According to SevenNet-l3i5 (machine-learned potential), Li$_2$NbAsO$_6$ in R3 has a lowest optical phonon at the zone centre (negative if imaginary) of 133.0 cm⁻¹.
At the PBE+D3(BJ) level, MgBrI in P3m1 (uniaxial [11$\bar{2}$0] strain of -0.8%) shows a lattice constant a of 3.981 Å, a lattice constant c of 6.540 Å, a density of 4.298 g/cm³, a mean distance to the nearest neighbour of 2.762 Å, a shortest distance from I to its first shell of neighbours of 2.872 Å and a longest distance from I to its first shell of neighbours of 2.881 Å.
At the PET-OMat-S (machine-learned potential) level, modified-fluorite RuO$_2$ shows a bulk modulus of 267 GPa. Measurements on it find a bulk modulus of 399 GPa (cubic Pa-3).
At the rev-vdW-DF2 level, NbW$_3$S$_7$Se in P3m1 (uniaxial [11$\bar{2}$0] strain of +0.8%) shows a density of states within about 0.4 eV of the Fermi level of 0.209 states/eV per atom, an energy relative to the unstrained cell of 0.691 meV/atom and a uniaxial stress, positive in tension of 1.594 GPa.